Simulation summary

With r2SCAN, we obtain for LuO<sub>3</sub>Y (space group P6<sub>3</sub>/mmc) a calculated VBM–CBM gap of 3.66 eV.
Calculations on Ni<sub>2</sub>Sc<sub>2</sub>Zn (space group P4/mbm) with r2SCAN yield a bulk elastic modulus of 107 GPa.
Calculations on CuNb<sub>2</sub>O<sub>6</sub> (space group Pbcn) with r2SCAN+U yield an enthalpy of formation of -2.51 eV per atom.
With r2SCAN, we obtain for a (10-12) slab of N<sub>2</sub>SnTi<sub>3</sub> (space group P6<sub>3</sub>/mmc) a work function Φ of 3.50 eV.
Calculations on the (0001) surface of Hf3N (space group R-3c) with r2SCAN yield a specific surface energy of 2.33 J/m².
With r2SCAN, we obtain for Cr<sub>2</sub>Te<sub>4</sub>Zn (space group Fd-3m) (remark: only rough, in a semimetal) an intermediate-to-maximum principal plasma frequency ratio of 1.
With r2SCAN, we obtain for Ge<sub>2</sub>O<sub>7</sub>Tb<sub>2</sub> (space group Fd-3m) an a-axis lattice thermal conductivity at 300 K (r2SCAN, phonon BTE) of 5.96 W/m-K, a κ<sub>lat</sub>,b (300 K, BTE, r2SCAN) of 5.96 W/m-K, a phonon thermal conductivity along the c axis at 300 K from r2SCAN Boltzmann transport calculations of 5.96 W/m-K, a mean free path above which phonons carry half of the heat at 300 K (Boltzmann transport, r²SCAN) of 57.8 nm, an isotopically pure average lattice thermal conductivity at 300 K (r2SCAN, BTE) of 5.98 W/m-K and a Γ<sub>4ph</sub>/Γ<sub>total</sub> of heat-carrying phonons at 300 K (r2SCAN, BTE) of 9.6 %.
Calculations on a (10-10) slab of barium tetragermanate-type BaO<sub>9</sub>Si<sub>4</sub> (space group P321) with r2SCAN yield a specific surface energy of 2.96 J/m².